Computed values

Si(100)-2×1:H, with a single H on every dimer atom, reaction Si-H* + Si3H8 → Si-SiH(SiH3)2* + H2, 1.18 nm² supercell by rev-vdW-DF2//r2SCAN+rVV10 (remark: not checked against measurements) => reaction energy (from the separated reactants to the adsorbed products) -0.61 eV, reaction energy (from the separated reactants to the separated products) -0.53 eV, desorption energy of the gaseous product 0.07 eV